First-principles data

We ran r²SCAN on hexagonal InMg2B3 in P-6m2 and found that its volume is 12.9 Å³ per atom. When trigonal Cu2Li5Si2 in P-3m1 is calculated with r2SCAN+rVV10, the volume is 13.2 Å³ per atom.